First-principles data

Task: estimate the RPBE//rev-vdW-DF2 result for the reaction Ir(CH2CHCH2)(CO)3* → Ir(CH2CCH2)(CO)3* + H* on Ir(111) precovered with 3.1 CH2CHCH2 per nm² (1.61 nm² cell) (remark: the barrier may be far too high, as the path may not begin at the reactant's lowest pose).
Answer: transition-state level on the energy profile, with the gas-phase reactant as zero 0.93 eV and change in transition-state energy from the clean surface, with both energies relative to the gas 2.20 eV